PBEsol run on Fe₂CoNiB₂ (space group Fmm2, No. 42), (110) surface plane, 3.6 Å film finished: workfunction = 4.6 eV
PBE run on CsRbH2 (space group R-3m), (11-20) surface, 6.6 Å film finished: surface energy per unit area = 0.2 J/m²
PBE run on beta-HfNCl, under +1.6% of biaxial strain in the (0001) plane (on the ordered crystal's own axes) finished: calculated width of the largest electronic gap close to EF = 2.233 eV, calculated occupied-unoccupied gap = 2.233 eV; vs observed: unstrained HfNCl (β, R-3m): band gap = 3.5 eV (indirect, approximate)
rev-vdW-DF2 run on FeCl₂ (space group R3̄m, No. 166), two-dimensional structure, 4 layers finished: average nearest-neighbor distance = 2.449 Å, separation of the outermost nuclei along the surface normal = 20.52 Å, average layer spacing d_avg = 5.899 Å
PBE0@PBE run on HfZrO₄ (space group Pmmn, No. 59), (010) surface plane, 3.6 Å film finished: calculated VBM–CBM gap = 6.2 eV
PBEsol run on rock-salt GeTe, (100) surface plane, 17.9 Å film (remark: doubtful: the cells may differ in a second way, such as a distortion that only some of them made, so their differences needn't come from the stated change) finished: surface energy per unit area = 0.2 J/m²
HSE06@PBE run on InGaAlP₃ (space group Imm2, No. 44), (010) surface plane, 6.0 Å film finished: calculated VBM–CBM gap = 1.1 eV
PBE run on Zn₈S₄Se₃Te (space group Pm, No. 6) finished: harmonic mean of the directional hole effective masses = 0.299 m_e
PBE run on B₂NP (space group P3m1, No. 156), (112̄0) surface plane, 7.2 Å film (remark: doubtful: it includes the strain energy of another functional's geometry) finished: surface energy per unit area = -0.1 J/m²
PBEsol run on L11 NiCu (space group R3̄m, No. 166) finished: a-axis lattice constant = 2.472 Å, c = 12.21 Å, mass per unit volume = 9.424 g/cm3, average nearest-neighbor distance = 2.472 Å, smallest interatomic separation = 2.472 Å
PET-OMAD-S (machine-learned potential) run on W₂MoSi₆ (space group Immm, No. 71) finished: cell volume per atom = 13 Å3/atom
LDA run on PtPdTe₄ (space group C2/m, No. 12), (010) surface plane, 6.1 Å film (remark: doubtful: it includes the strain energy of another functional's geometry) finished: surface energy per unit area = 0.9 J/m²
LAK run on Ba₂ZrTiO₆ (space group Fm3̄m, No. 225), neutral barium vacancy, 40-atom cell (remark: doubtful: the moment doesn't fit the electron count, so bands are partly filled on this k-mesh) finished: total magnetic moment per cell = 0.676 μ_B, largest on-site spin moment = 0.033 μ_B
GFN1-xTB (tight binding) run on Ge-III, neutral vacancy (site 2 of 2), 24-atom cell, from the pure elements finished: formation energy = 1.1 eV
r2SCAN run on SnGeSi₂O₈ (space group C2, No. 5) finished: mass per unit volume = 3.443 g/cm3, average nearest-neighbor distance = 1.660 Å, a-axis lattice constant = 7.115 Å, b-axis length = 7.087 Å, c = 7.184 Å, ∠(a, c) of the conventional cell = 90.11 degrees
PBEsol run on rock-salt TiC (space group Fm-3m), (110) surface, 7.6 Å film finished: workfunction = 4.1 eV; vs observed: work function = 3.7 eV ((110) face)
PBE run on Mg2HgZn2Te5 (space group R3m) finished: harmonic mean of the directional hole effective masses = 0.187 m_e
PBEsol run on SnSiO₄ (space group P4̄2₁m, No. 113), nitrogen replacing oxygen (4-fold site), 6.25% N finished: a-axis lattice constant = 4.482 Å, c = 5.968 Å, average bond length at the dopant site (4 nearest neighbors) = 2.065 Å, volume change per atom = 0.864 %
PBEsol run on Hf2TiC3 (space group Immm), (001) surface, 4.8 Å film finished: average nearest-neighbor distance = 2.188 Å, film thickness (nucleus to nucleus) = 3.022 Å, smallest interatomic separation = 2.178 Å
PBE run on Cd₄HgS₅ (space group Cm, No. 8) finished: a-axis lattice constant = 7.285 Å, b-axis length = 4.206 Å, c = 17.32 Å
r2SCAN run on BeZnSe₂ (space group R3m, No. 160) finished: calculated width of the largest electronic gap close to EF = 2.890 eV, calculated occupied-unoccupied gap = 2.890 eV
HSE06@PBE run on MgZnGe₄O₁₀ (space group Amm2, No. 38) finished: calculated VBM–CBM gap = 3.4 eV
PBEsol run on stannite Cu₂ZnSnSe₄, mercury replacing copper, 1 in 8 finished: substitutional energy = 0.5 eV
PBE run on W₂Mo (space group Fmmm, No. 69) finished: density of states N(E) averaged over approximately EF ± 0.2 eV = 0.520 states/eV per atom